Relaxed structures from a DFT study of Mo substituting for Co at the coincidence interface of Si-terminated CoSi2(111) with two sheets of graphene

They can include metastable forms and reference structures, such as a clean host or a free molecule. Learned potentials proposed many of the starting structures, and made any amorphous part.

A slab (C84Co35MoSi72), relaxed in r2SCAN+rVV10 with the first 69 atoms held:
192
Lattice="5.6295 9.7506 0 -11.259 0 0 0 0 30.24" pbc="T T F"
C -9.938 0.454 9.83
C -2.432 0.453 9.834
C -4.844 0.918 9.834
C -1.091 0.918 9.83
C -7.257 1.382 9.833
C -3.504 1.382 9.837
C -9.669 1.847 9.827
C -5.916 1.847 9.832
C -8.33 2.31 9.832
C -0.823 2.311 9.827
C -3.235 2.775 9.834
C 0.517 2.775 9.83
C -5.648 3.239 9.827
C -1.894 3.239 9.832
C -8.061 3.704 9.834
C -4.308 3.704 9.83
C -6.72 4.168 9.83
C 0.786 4.169 9.834
C -1.627 4.632 9.833
C 2.126 4.632 9.837
C -4.04 5.097 9.827
C -0.287 5.098 9.832
C -6.452 5.561 9.827
C -2.7 5.56 9.832
C -5.112 6.025 9.83
C 2.394 6.025 9.834
C -0.019 6.489 9.827
C 3.735 6.489 9.832
C -2.432 6.954 9.834
C 1.321 6.954 9.83
C -4.844 7.419 9.834
C -1.091 7.419 9.83
C -3.504 7.883 9.837
C 4.002 7.883 9.833
C -5.916 8.348 9.832
C 1.59 8.347 9.827
C -0.823 8.812 9.827
C 2.929 8.811 9.832
C -3.236 9.276 9.834
C 0.517 9.275 9.83
C -1.895 9.74 9.832
C 5.611 9.74 9.827
Si -9.134 0.296 13.237
Si -5.378 0.299 13.237
Si -1.629 0.3 13.237
Si -3.504 3.547 13.237
Si 0.252 3.55 13.237
Si -7.258 3.551 13.237
Si -5.378 6.8 13.237
Si -1.629 6.801 13.237
Si 2.125 6.797 13.237
Co -9.133 2.464 13.892
Co -5.382 2.466 13.892
Co -1.626 2.467 13.892
Co -7.255 5.717 13.892
Co -3.503 5.714 13.892
Co 0.248 5.716 13.892
Co -5.382 8.966 13.892
Co -1.626 8.968 13.892
Co 2.126 8.964 13.892
Si -7.257 1.382 14.658
Si -3.504 1.382 14.655
Si 0.249 1.382 14.657
Si -5.38 4.632 14.657
Si -1.627 4.632 14.658
Si 2.126 4.632 14.655
Si -3.504 7.883 14.655
Si 0.249 7.883 14.657
Si 4.002 7.883 14.658
C -7.543 0.002 6.46
C -3.79 0.002 6.46
C -9.956 0.467 6.46
C -6.203 0.467 6.46
C -8.616 0.931 6.46
C -1.11 0.931 6.46
C -3.522 1.395 6.46
C 0.231 1.395 6.46
C -5.935 1.86 6.46
C -2.182 1.859 6.46
C -8.348 2.324 6.46
C -4.595 2.324 6.46
C -7.007 2.788 6.46
C 0.499 2.788 6.46
C -1.914 3.252 6.46
C 1.839 3.252 6.46
C -4.327 3.717 6.46
C -0.574 3.717 6.459
C -6.739 4.181 6.46
C -2.986 4.181 6.46
C -5.399 4.645 6.46
C 2.107 4.645 6.46
C -7.812 5.11 6.46
C -0.305 5.11 6.46
C -2.718 5.574 6.46
C 1.035 5.574 6.46
C -5.131 6.038 6.46
C -1.378 6.038 6.46
C -3.79 6.503 6.46
C 3.716 6.503 6.46
C -6.203 6.967 6.46
C 1.303 6.967 6.46
C -1.11 7.431 6.46
C 2.643 7.431 6.46
C -3.522 7.896 6.46
C 0.231 7.895 6.46
C -5.935 8.36 6.46
C -2.182 8.36 6.46
C -4.595 8.824 6.46
C 2.911 8.824 6.46
C 0.499 9.289 6.46
C 4.252 9.288 6.46
Si -5.376 2.449 16.182
Si -9.138 2.46 16.181
Si -1.633 2.461 16.181
Si -7.261 5.715 16.174
Si -3.501 5.711 16.175
Si 0.245 5.718 16.179
Si -5.385 8.973 16.175
Si -1.621 8.97 16.178
Si 2.12 8.97 16.181
Co -5.379 4.619 16.941
Co -3.497 7.887 16.934
Co 3.995 7.89 16.949
Co -7.257 1.38 16.961
Co -3.498 1.373 16.977
Co 0.239 1.379 16.963
Co -1.63 4.632 16.958
Co 2.123 4.634 16.953
Co 0.248 7.883 16.961
Si -5.379 6.798 17.622
Si -9.137 0.297 17.695
Si -5.382 0.298 17.715
Si -1.627 0.292 17.745
Si -7.26 3.546 17.695
Si -3.504 3.541 17.7
Si 0.248 3.548 17.686
Si -1.63 6.802 17.7
Si 2.124 6.801 17.695
Si -5.385 4.581 19.23
Si 2.11 4.635 19.247
Si -3.522 7.892 19.228
Si 3.993 7.875 19.247
Si -3.499 1.346 19.289
Si -7.279 1.388 19.261
Si 0.227 1.38 19.263
Si -1.64 4.633 19.254
Si 0.231 7.885 19.26
Co -5.389 6.751 19.888
Co -9.163 0.3 19.999
Co -5.417 0.29 20.029
Co -3.505 3.529 20.01
Co -7.27 3.553 20.005
Co 0.23 3.551 19.987
Co -1.655 6.811 20.008
Co 2.112 6.809 20
Co -1.599 0.252 20.084
Si -7.287 5.719 20.748
Si -3.497 5.69 20.74
Si 0.241 5.715 20.746
Si -1.627 2.447 20.778
Si -9.154 2.481 20.758
Si -5.393 2.463 20.783
Si -5.351 8.897 20.849
Si -1.67 8.967 20.802
Si 2.104 8.969 20.793
Si -5.385 6.645 22.066
Si -5.472 0.299 22.332
Si -9.162 0.408 22.262
Si -7.272 3.614 22.304
Si -3.506 3.578 22.32
Si 0.235 3.564 22.28
Si -1.633 6.804 22.273
Si 2.124 6.833 22.302
Si -1.56 0.228 22.392
Co -9.15 2.543 23.048
Co -1.625 2.452 23.048
Co 0.248 5.731 23.02
Co -5.399 2.475 23.07
Co -7.192 5.836 23.102
Co -3.563 5.801 23.097
Co -1.791 8.972 23.14
Co 2.051 9.009 23.075
Mo -5.064 8.562 23.431
Si -7.276 1.448 23.713
Si -3.522 1.409 23.686
Si -5.399 4.584 23.721
Si -1.645 4.646 23.681
Si 2.163 4.706 23.71
Si 0.185 7.898 23.683
Si 0.248 1.367 23.771
Si 3.802 7.981 23.911
Si -2.958 7.531 24.337

A slab (C84Co35MoSi72), relaxed in r2SCAN+rVV10 with the first 69 atoms held:
192
Lattice="5.6295 9.7506 0 -11.259 0 0 0 0 30.24" pbc="T T F"
C -9.938 0.454 9.83
C -2.432 0.453 9.834
C -4.844 0.918 9.834
C -1.091 0.918 9.83
C -7.257 1.382 9.833
C -3.504 1.382 9.837
C -9.669 1.847 9.827
C -5.916 1.847 9.832
C -8.33 2.31 9.832
C -0.823 2.311 9.827
C -3.235 2.775 9.834
C 0.517 2.775 9.83
C -5.648 3.239 9.827
C -1.894 3.239 9.832
C -8.061 3.704 9.834
C -4.308 3.704 9.83
C -6.72 4.168 9.83
C 0.786 4.169 9.834
C -1.627 4.632 9.833
C 2.126 4.632 9.837
C -4.04 5.097 9.827
C -0.287 5.098 9.832
C -6.452 5.561 9.827
C -2.7 5.56 9.832
C -5.112 6.025 9.83
C 2.394 6.025 9.834
C -0.019 6.489 9.827
C 3.735 6.489 9.832
C -2.432 6.954 9.834
C 1.321 6.954 9.83
C -4.844 7.419 9.834
C -1.091 7.419 9.83
C -3.504 7.883 9.837
C 4.002 7.883 9.833
C -5.916 8.348 9.832
C 1.59 8.347 9.827
C -0.823 8.812 9.827
C 2.929 8.811 9.832
C -3.236 9.276 9.834
C 0.517 9.275 9.83
C -1.895 9.74 9.832
C 5.611 9.74 9.827
Si -9.134 0.296 13.237
Si -5.378 0.299 13.237
Si -1.629 0.3 13.237
Si -3.504 3.547 13.237
Si 0.252 3.55 13.237
Si -7.258 3.551 13.237
Si -5.378 6.8 13.237
Si -1.629 6.801 13.237
Si 2.125 6.797 13.237
Co -9.133 2.464 13.892
Co -5.382 2.466 13.892
Co -1.626 2.467 13.892
Co -7.255 5.717 13.892
Co -3.503 5.714 13.892
Co 0.248 5.716 13.892
Co -5.382 8.966 13.892
Co -1.626 8.968 13.892
Co 2.126 8.964 13.892
Si -7.257 1.382 14.658
Si -3.504 1.382 14.655
Si 0.249 1.382 14.657
Si -5.38 4.632 14.657
Si -1.627 4.632 14.658
Si 2.126 4.632 14.655
Si -3.504 7.883 14.655
Si 0.249 7.883 14.657
Si 4.002 7.883 14.658
C -6.287 0.423 6.46
C -2.534 0.423 6.46
C -8.7 0.888 6.46
C -4.947 0.887 6.46
C -7.359 1.352 6.46
C 0.147 1.352 6.459
C -9.772 1.816 6.46
C -2.266 1.816 6.46
C -4.679 2.281 6.46
C -0.926 2.28 6.46
C -7.091 2.745 6.46
C -3.338 2.745 6.46
C -5.751 3.209 6.46
C 1.755 3.209 6.46
C -8.164 3.673 6.46
C -0.657 3.673 6.46
C -3.07 4.138 6.46
C 0.683 4.138 6.46
C -5.483 4.602 6.459
C -1.73 4.602 6.46
C -7.895 5.066 6.46
C -4.143 5.066 6.46
C -6.555 5.531 6.46
C 0.951 5.531 6.46
C -1.462 5.995 6.46
C 2.291 5.995 6.46
C -3.874 6.459 6.46
C -0.122 6.459 6.46
C -6.287 6.924 6.46
C -2.534 6.923 6.46
C -4.947 7.388 6.46
C 2.559 7.388 6.46
C 0.147 7.852 6.459
C 3.9 7.852 6.46
C -2.266 8.316 6.46
C 1.487 8.316 6.46
C -4.679 8.781 6.46
C -0.926 8.781 6.46
C -3.338 9.245 6.46
C 4.168 9.245 6.46
C 1.755 9.71 6.46
C 5.508 9.709 6.46
Si -9.136 2.467 16.175
Si -5.365 2.466 16.182
Si -1.636 2.466 16.18
Si -7.256 5.719 16.18
Si -3.506 5.705 16.178
Si 0.244 5.715 16.179
Si -5.389 8.963 16.175
Si -1.623 8.963 16.175
Si 2.126 8.97 16.181
Co -7.245 1.385 16.941
Co 0.238 1.381 16.949
Co -3.504 7.872 16.935
Co -3.494 1.379 16.977
Co -5.38 4.631 16.96
Co -1.629 4.63 16.961
Co 2.122 4.631 16.954
Co 0.247 7.883 16.957
Co 3.999 7.889 16.962
Si -9.132 0.296 17.622
Si -5.375 0.3 17.699
Si -1.623 0.298 17.744
Si -7.258 3.549 17.695
Si -3.505 3.547 17.715
Si 0.245 3.544 17.697
Si -5.382 6.799 17.694
Si -1.631 6.797 17.699
Si 2.125 6.798 17.684
Si -7.226 1.393 19.228
Si 0.241 1.374 19.247
Si 2.105 4.623 19.247
Si -3.53 7.873 19.23
Si -3.481 1.375 19.289
Si -5.405 4.628 19.261
Si -1.648 4.626 19.261
Si 0.232 7.873 19.253
Si 3.984 7.883 19.263
Co -9.107 0.309 19.888
Co -5.375 0.289 20.009
Co -7.277 3.538 20.005
Co 0.224 3.534 20.002
Co -3.523 3.563 20.028
Co -5.407 6.803 19.998
Co -1.661 6.796 20.008
Co 2.104 6.794 19.985
Co -1.584 0.277 20.084
Si 0.236 5.703 20.746
Si -1.611 8.953 20.74
Si -9.16 2.47 20.75
Si -5.395 2.456 20.782
Si -1.651 2.461 20.794
Si -7.291 5.707 20.758
Si -3.537 5.73 20.8
Si -5.317 8.955 20.847
Si 2.131 8.955 20.776
Si -9.013 0.357 22.064
Si -5.419 0.263 22.319
Si -7.33 3.508 22.304
Si 0.21 3.51 22.303
Si -3.559 3.605 22.331
Si -5.498 6.747 22.262
Si -1.644 6.779 22.272
Si 2.094 6.781 22.278
Si -1.543 0.252 22.392
Co -7.343 5.67 23.048
Co 0.225 5.686 23.021
Co 2.128 8.946 23.046
Co -9.215 2.324 23.104
Co -5.407 2.453 23.07
Co -1.713 2.485 23.076
Co -3.601 5.83 23.137
Co -1.744 8.951 23.097
Mo -4.88 8.872 23.431
Si -7.233 1.4 23.722
Si -3.547 1.359 23.688
Si 2.071 4.539 23.711
Si -5.457 4.592 23.712
Si -1.682 4.656 23.685
Si 0.216 7.87 23.679
Si 4.009 7.87 23.77
Si 0.053 1.484 23.912
Si -2.939 7.559 24.337

A slab (C84Co36Si72), relaxed in r2SCAN+rVV10 with the first 69 atoms held:
192
Lattice="5.6295 9.7506 0 -11.259 0 0 0 0 30.24" pbc="T T F"
C -9.938 0.454 9.83
C -2.432 0.453 9.834
C -4.844 0.918 9.834
C -1.091 0.918 9.83
C -7.257 1.382 9.833
C -3.504 1.382 9.837
C -9.669 1.847 9.827
C -5.916 1.847 9.832
C -8.33 2.31 9.832
C -0.823 2.311 9.827
C -3.235 2.775 9.834
C 0.517 2.775 9.83
C -5.648 3.239 9.827
C -1.894 3.239 9.832
C -8.061 3.704 9.834
C -4.308 3.704 9.83
C -6.72 4.168 9.83
C 0.786 4.169 9.834
C -1.627 4.632 9.833
C 2.126 4.632 9.837
C -4.04 5.097 9.827
C -0.287 5.098 9.832
C -6.452 5.561 9.827
C -2.7 5.56 9.832
C -5.112 6.025 9.83
C 2.394 6.025 9.834
C -0.019 6.489 9.827
C 3.735 6.489 9.832
C -2.432 6.954 9.834
C 1.321 6.954 9.83
C -4.844 7.419 9.834
C -1.091 7.419 9.83
C -3.504 7.883 9.837
C 4.002 7.883 9.833
C -5.916 8.348 9.832
C 1.59 8.347 9.827
C -0.823 8.812 9.827
C 2.929 8.811 9.832
C -3.236 9.276 9.834
C 0.517 9.275 9.83
C -1.895 9.74 9.832
C 5.611 9.74 9.827
Si -9.134 0.296 13.237
Si -5.378 0.299 13.237
Si -1.629 0.3 13.237
Si -3.504 3.547 13.237
Si 0.252 3.55 13.237
Si -7.258 3.551 13.237
Si -5.378 6.8 13.237
Si -1.629 6.801 13.237
Si 2.125 6.797 13.237
Co -9.133 2.464 13.892
Co -5.382 2.466 13.892
Co -1.626 2.467 13.892
Co -7.255 5.717 13.892
Co -3.503 5.714 13.892
Co 0.248 5.716 13.892
Co -5.382 8.966 13.892
Co -1.626 8.968 13.892
Co 2.126 8.964 13.892
Si -7.257 1.382 14.658
Si -3.504 1.382 14.655
Si 0.249 1.382 14.657
Si -5.38 4.632 14.657
Si -1.627 4.632 14.658
Si 2.126 4.632 14.655
Si -3.504 7.883 14.655
Si 0.249 7.883 14.657
Si 4.002 7.883 14.658
C -6.207 0.367 6.459
C -2.454 0.367 6.459
C -8.62 0.832 6.459
C -4.867 0.832 6.459
C -7.28 1.296 6.459
C 0.226 1.296 6.459
C -9.692 1.76 6.459
C -2.186 1.76 6.459
C -4.599 2.225 6.459
C -0.846 2.224 6.459
C -7.012 2.689 6.459
C -3.259 2.689 6.459
C -9.424 3.153 6.459
C -5.671 3.153 6.459
C -8.084 3.617 6.459
C -0.578 3.617 6.459
C -2.99 4.082 6.459
C 0.763 4.082 6.459
C -5.403 4.546 6.459
C -1.65 4.546 6.459
C -7.816 5.01 6.459
C -4.063 5.01 6.459
C -6.475 5.475 6.459
C 1.031 5.475 6.459
C -1.382 5.939 6.459
C 2.371 5.939 6.459
C -3.795 6.403 6.459
C -0.042 6.403 6.459
C -6.207 6.868 6.459
C -2.454 6.868 6.459
C -4.867 7.332 6.459
C 2.639 7.332 6.459
C 0.226 7.796 6.459
C 3.979 7.796 6.459
C -2.186 8.261 6.459
C 1.567 8.26 6.459
C -4.599 8.725 6.459
C -0.846 8.725 6.459
C -3.259 9.189 6.459
C 4.248 9.189 6.459
C -5.671 9.654 6.459
C 1.835 9.654 6.459
Si -9.134 2.463 16.178
Si -5.382 2.464 16.178
Si -1.628 2.464 16.178
Si -7.258 5.714 16.178
Si -3.505 5.713 16.178
Si 0.248 5.714 16.178
Si -5.382 8.964 16.178
Si -1.628 8.964 16.178
Si 2.125 8.963 16.178
Co -7.257 1.381 16.955
Co -3.504 1.381 16.953
Co 0.249 1.38 16.954
Co -5.38 4.631 16.954
Co -1.627 4.631 16.955
Co 2.126 4.631 16.953
Co -3.504 7.881 16.953
Co 0.249 7.881 16.954
Co 4.002 7.881 16.955
Si -9.134 0.297 17.687
Si -5.38 0.297 17.687
Si -1.628 0.297 17.687
Si -7.257 3.548 17.687
Si -3.504 3.547 17.687
Si 0.249 3.547 17.687
Si -5.38 6.798 17.687
Si -1.628 6.798 17.687
Si 2.125 6.797 17.687
Si -7.27 1.368 19.256
Si -3.517 1.368 19.255
Si 0.236 1.368 19.256
Si -5.393 4.618 19.256
Si -1.64 4.618 19.256
Si 2.113 4.618 19.255
Si -3.517 7.868 19.255
Si 0.236 7.868 19.256
Si 3.989 7.868 19.256
Co -9.146 0.284 19.988
Co -5.393 0.285 19.988
Co -1.64 0.285 19.988
Co -7.27 3.535 19.988
Co -3.517 3.535 19.988
Co 0.236 3.535 19.988
Co -5.393 6.785 19.988
Co -1.64 6.785 19.988
Co 2.113 6.785 19.988
Si -9.146 2.452 20.762
Si -5.393 2.452 20.762
Si -1.639 2.452 20.762
Si -7.269 5.702 20.762
Si -3.516 5.702 20.762
Si 0.237 5.702 20.762
Si -5.393 8.952 20.762
Si -1.64 8.952 20.762
Si 2.114 8.952 20.762
Si -9.147 0.284 22.29
Si -5.394 0.284 22.29
Si -1.641 0.284 22.29
Si -7.27 3.534 22.29
Si -3.517 3.534 22.29
Si 0.236 3.534 22.29
Si -5.394 6.784 22.29
Si -1.641 6.784 22.29
Si 2.112 6.784 22.29
Co -9.147 2.449 23.045
Co -5.394 2.449 23.045
Co -1.641 2.449 23.045
Co -7.27 5.7 23.045
Co -3.518 5.699 23.045
Co 0.235 5.699 23.045
Co -5.394 8.95 23.045
Co -1.641 8.95 23.045
Co 2.112 8.95 23.045
Si -7.271 1.366 23.7
Si -3.518 1.366 23.7
Si 0.235 1.366 23.7
Si -5.394 4.616 23.7
Si -1.641 4.616 23.7
Si 2.112 4.616 23.7
Si -3.518 7.866 23.7
Si 0.235 7.866 23.7
Si 3.988 7.866 23.7

A slab (C84Co35MoSi72), relaxed in r2SCAN+rVV10 with the first 69 atoms held:
192
Lattice="5.6295 9.7506 0 -11.259 0 0 0 0 30.24" pbc="T T F"
C -9.938 0.454 9.83
C -2.432 0.453 9.834
C -4.844 0.918 9.834
C -1.091 0.918 9.83
C -7.257 1.382 9.833
C -3.504 1.382 9.837
C -9.669 1.847 9.827
C -5.916 1.847 9.832
C -8.33 2.31 9.832
C -0.823 2.311 9.827
C -3.235 2.775 9.834
C 0.517 2.775 9.83
C -5.648 3.239 9.827
C -1.894 3.239 9.832
C -8.061 3.704 9.834
C -4.308 3.704 9.83
C -6.72 4.168 9.83
C 0.786 4.169 9.834
C -1.627 4.632 9.833
C 2.126 4.632 9.837
C -4.04 5.097 9.827
C -0.287 5.098 9.832
C -6.452 5.561 9.827
C -2.7 5.56 9.832
C -5.112 6.025 9.83
C 2.394 6.025 9.834
C -0.019 6.489 9.827
C 3.735 6.489 9.832
C -2.432 6.954 9.834
C 1.321 6.954 9.83
C -4.844 7.419 9.834
C -1.091 7.419 9.83
C -3.504 7.883 9.837
C 4.002 7.883 9.833
C -5.916 8.348 9.832
C 1.59 8.347 9.827
C -0.823 8.812 9.827
C 2.929 8.811 9.832
C -3.236 9.276 9.834
C 0.517 9.275 9.83
C -1.895 9.74 9.832
C 5.611 9.74 9.827
Si -9.134 0.296 13.237
Si -5.378 0.299 13.237
Si -1.629 0.3 13.237
Si -3.504 3.547 13.237
Si 0.252 3.55 13.237
Si -7.258 3.551 13.237
Si -5.378 6.8 13.237
Si -1.629 6.801 13.237
Si 2.125 6.797 13.237
Co -9.133 2.464 13.892
Co -5.382 2.466 13.892
Co -1.626 2.467 13.892
Co -7.255 5.717 13.892
Co -3.503 5.714 13.892
Co 0.248 5.716 13.892
Co -5.382 8.966 13.892
Co -1.626 8.968 13.892
Co 2.126 8.964 13.892
Si -7.257 1.382 14.658
Si -3.504 1.382 14.655
Si 0.249 1.382 14.657
Si -5.38 4.632 14.657
Si -1.627 4.632 14.658
Si 2.126 4.632 14.655
Si -3.504 7.883 14.655
Si 0.249 7.883 14.657
Si 4.002 7.883 14.658
C -6.187 0.396 6.461
C -2.434 0.396 6.461
C -8.599 0.861 6.461
C -4.846 0.86 6.461
C -7.259 1.325 6.461
C 0.247 1.325 6.461
C -9.672 1.789 6.461
C -2.166 1.789 6.461
C -4.578 2.254 6.461
C -0.825 2.253 6.461
C -6.991 2.718 6.461
C -3.238 2.718 6.461
C -9.403 3.182 6.461
C -5.651 3.182 6.461
C -8.063 3.646 6.461
C -0.557 3.646 6.461
C -2.97 4.111 6.461
C 0.783 4.111 6.461
C -5.382 4.575 6.461
C -1.63 4.575 6.461
C -7.795 5.039 6.461
C -4.042 5.039 6.461
C -6.455 5.504 6.461
C 1.051 5.504 6.461
C -1.361 5.968 6.461
C 2.392 5.968 6.461
C -3.774 6.432 6.461
C -0.021 6.432 6.461
C -6.187 6.897 6.461
C -2.434 6.896 6.461
C -4.846 7.361 6.461
C 2.66 7.361 6.461
C 0.247 7.825 6.461
C 4 7.825 6.461
C -2.166 8.29 6.461
C 1.587 8.29 6.461
C -4.578 8.754 6.461
C -0.825 8.754 6.461
C -3.238 9.218 6.461
C 4.268 9.218 6.461
C -5.651 9.682 6.461
C 1.856 9.682 6.461
Si -9.135 2.467 16.178
Si -5.381 2.465 16.18
Si -1.624 2.472 16.179
Si -7.257 5.718 16.178
Si -3.502 5.716 16.176
Si 0.252 5.715 16.178
Si -5.385 8.97 16.171
Si -1.627 8.965 16.175
Si 2.123 8.96 16.179
Co -3.506 7.885 16.943
Co -7.26 1.38 16.961
Co -3.499 1.379 16.954
Co 0.248 1.382 16.961
Co -5.379 4.635 16.959
Co -1.625 4.643 16.966
Co 2.128 4.633 16.957
Co 0.242 7.878 16.966
Co 4.003 7.885 16.961
Si -9.133 0.317 17.72
Si -5.376 0.299 17.691
Si -1.631 0.301 17.709
Si -7.256 3.548 17.703
Si -3.5 3.546 17.69
Si 0.251 3.551 17.702
Si -5.396 6.787 17.717
Si -1.621 6.796 17.738
Si 2.124 6.798 17.701
Si -3.522 7.885 19.146
Si -3.484 1.363 19.249
Si 0.271 1.4 19.244
Si 3.992 7.844 19.244
Si -7.257 1.394 19.256
Si -5.395 4.615 19.254
Si -1.614 4.641 19.261
Si 2.129 4.624 19.254
Si 0.242 7.857 19.261
Co -9.118 0.306 20.038
Co -5.357 0.296 19.989
Co -1.626 0.291 20.026
Co -7.262 3.546 20.017
Co -3.494 3.518 19.989
Co 0.253 3.554 20.012
Co -5.384 6.77 20.035
Co 2.116 6.783 20.012
Co -1.667 6.815 20.08
Si -5.469 9.006 20.671
Si -9.126 2.475 20.79
Si -5.379 2.458 20.769
Si -1.62 2.464 20.774
Si -3.523 5.564 20.801
Si -7.268 5.696 20.789
Si 0.252 5.707 20.781
Si 2.123 8.949 20.774
Si -1.511 9.046 20.803
Mo -3.556 7.907 21.64
Si -1.558 0.25 22.339
Si -5.347 0.279 22.322
Si -7.26 3.545 22.323
Si -3.475 3.519 22.321
Si 0.272 3.546 22.305
Si 2.133 6.77 22.305
Si -9.07 0.416 22.417
Si -5.458 6.676 22.411
Si -1.489 6.713 22.381
Co -5.361 2.448 23.05
Co -1.61 2.405 23.068
Co -9.118 2.454 23.124
Co -7.246 5.7 23.123
Co 0.297 5.68 23.094
Co 2.177 8.969 23.068
Co -3.473 5.67 23.164
Co -1.576 8.952 23.166
Si -3.511 1.378 23.696
Si -7.173 1.4 23.753
Si 0.247 1.494 23.761
Si -5.36 4.542 23.751
Si -1.59 4.55 23.751
Si 2.158 4.608 23.789
Si 3.902 7.822 23.754
Si 0.334 7.88 23.753
Si -2.983 7.575 24.214

A slab (C84Co36Si72), relaxed in r2SCAN+rVV10 with the first 69 atoms held:
192
Lattice="5.6295 9.7506 0 -11.259 0 0 0 0 30.24" pbc="T T F"
C -9.938 0.454 9.83
C -2.432 0.453 9.834
C -4.844 0.918 9.834
C -1.091 0.918 9.83
C -7.257 1.382 9.833
C -3.504 1.382 9.837
C -9.669 1.847 9.827
C -5.916 1.847 9.832
C -8.33 2.31 9.832
C -0.823 2.311 9.827
C -3.235 2.775 9.834
C 0.517 2.775 9.83
C -5.648 3.239 9.827
C -1.894 3.239 9.832
C -8.061 3.704 9.834
C -4.308 3.704 9.83
C -6.72 4.168 9.83
C 0.786 4.169 9.834
C -1.627 4.632 9.833
C 2.126 4.632 9.837
C -4.04 5.097 9.827
C -0.287 5.098 9.832
C -6.452 5.561 9.827
C -2.7 5.56 9.832
C -5.112 6.025 9.83
C 2.394 6.025 9.834
C -0.019 6.489 9.827
C 3.735 6.489 9.832
C -2.432 6.954 9.834
C 1.321 6.954 9.83
C -4.844 7.419 9.834
C -1.091 7.419 9.83
C -3.504 7.883 9.837
C 4.002 7.883 9.833
C -5.916 8.348 9.832
C 1.59 8.347 9.827
C -0.823 8.812 9.827
C 2.929 8.811 9.832
C -3.236 9.276 9.834
C 0.517 9.275 9.83
C -1.895 9.74 9.832
C 5.611 9.74 9.827
Si -9.134 0.296 13.237
Si -5.378 0.299 13.237
Si -1.629 0.3 13.237
Si -3.504 3.547 13.237
Si 0.252 3.55 13.237
Si -7.258 3.551 13.237
Si -5.378 6.8 13.237
Si -1.629 6.801 13.237
Si 2.125 6.797 13.237
Co -9.133 2.464 13.892
Co -5.382 2.466 13.892
Co -1.626 2.467 13.892
Co -7.255 5.717 13.892
Co -3.503 5.714 13.892
Co 0.248 5.716 13.892
Co -5.382 8.966 13.892
Co -1.626 8.968 13.892
Co 2.126 8.964 13.892
Si -7.257 1.382 14.658
Si -3.504 1.382 14.655
Si 0.249 1.382 14.657
Si -5.38 4.632 14.657
Si -1.627 4.632 14.658
Si 2.126 4.632 14.655
Si -3.504 7.883 14.655
Si 0.249 7.883 14.657
Si 4.002 7.883 14.658
C -6.361 0.375 6.458
C -2.608 0.375 6.458
C -8.773 0.839 6.458
C -5.02 0.839 6.458
C -7.433 1.303 6.458
C 0.073 1.303 6.458
C -9.846 1.768 6.458
C -2.339 1.768 6.458
C -4.752 2.232 6.458
C -0.999 2.232 6.458
C -7.165 2.696 6.458
C -3.412 2.696 6.458
C -5.825 3.161 6.458
C 1.681 3.161 6.458
C -8.237 3.625 6.458
C -0.731 3.625 6.458
C -3.144 4.09 6.458
C 0.609 4.09 6.458
C -5.556 4.554 6.458
C -1.803 4.554 6.458
C -7.969 5.018 6.458
C -4.216 5.018 6.458
C -6.629 5.482 6.458
C 0.877 5.483 6.458
C -1.535 5.947 6.458
C 2.218 5.947 6.458
C -3.948 6.411 6.458
C -0.195 6.411 6.458
C -6.36 6.875 6.458
C -2.608 6.875 6.458
C -5.02 7.34 6.458
C 2.486 7.34 6.458
C 0.073 7.804 6.458
C 3.826 7.804 6.458
C -2.339 8.268 6.458
C 1.413 8.268 6.458
C -4.752 8.733 6.458
C -0.999 8.732 6.458
C -3.412 9.197 6.458
C 4.094 9.197 6.458
C 1.682 9.661 6.458
C 5.434 9.661 6.458
Si -9.137 2.464 16.176
Si -5.384 2.465 16.182
Si -1.619 2.467 16.179
Si -7.257 5.718 16.175
Si -3.504 5.713 16.177
Si 0.251 5.714 16.174
Si -5.385 8.968 16.175
Si -1.627 8.965 16.177
Si 2.128 8.956 16.179
Co -3.505 7.881 16.928
Co -7.267 1.378 16.966
Co -3.496 1.376 16.952
Co 0.254 1.379 16.965
Co -5.382 4.64 16.965
Co -1.623 4.638 16.962
Co 2.128 4.631 16.957
Co 0.243 7.876 16.962
Co 4.007 7.879 16.965
Si -9.136 0.3 17.719
Si -5.379 0.298 17.683
Si -1.625 0.297 17.716
Si -7.256 3.548 17.693
Si -3.502 3.547 17.682
Si 0.254 3.549 17.692
Si -5.385 6.797 17.719
Si -1.625 6.796 17.711
Si 2.126 6.795 17.691
Si -3.48 1.357 19.248
Si 0.257 1.379 19.25
Si -3.511 7.876 19.15
Si -7.275 1.373 19.264
Si -5.391 4.636 19.263
Si -1.624 4.633 19.257
Si 2.12 4.624 19.251
Si 0.241 7.863 19.257
Si 4 7.859 19.251
Co -5.359 0.3 19.976
Co -1.621 0.283 20.036
Co -7.268 3.544 19.995
Co -3.505 3.513 19.975
Co 0.249 3.543 19.999
Co 2.12 6.785 19.999
Co -9.149 0.235 20.061
Co -5.341 6.826 20.061
Co -1.688 6.823 20.052
Si -3.509 5.608 20.743
Si -5.442 8.99 20.735
Si -1.548 9.007 20.742
Si -9.133 2.453 20.769
Si -5.385 2.457 20.753
Si -1.634 2.462 20.768
Si -7.256 5.705 20.768
Si 0.239 5.71 20.764
Si 2.115 8.956 20.768
Co -3.562 7.904 21.56
Si -5.385 0.279 22.293
Si -1.573 0.255 22.341
Si -3.499 3.545 22.292
Si 0.253 3.543 22.296
Si -7.279 3.55 22.296
Si -1.547 6.741 22.343
Si 2.122 6.782 22.296
Si -9.153 0.339 22.352
Si -5.435 6.78 22.354
Co -5.383 2.455 23.038
Co -3.521 5.764 23.023
Co -1.688 8.94 23.023
Co -9.137 2.43 23.083
Co -1.641 2.427 23.06
Co -7.24 5.718 23.081
Co 0.279 5.686 23.059
Co 2.14 8.977 23.06
Si -7.213 1.378 23.683
Si -3.538 1.389 23.671
Si 0.226 1.461 23.729
Si -5.365 4.579 23.683
Si -1.637 4.603 23.693
Si 2.15 4.605 23.734
Si 3.916 7.848 23.724
Si 0.258 7.887 23.695
Si -3.257 7.728 24.022
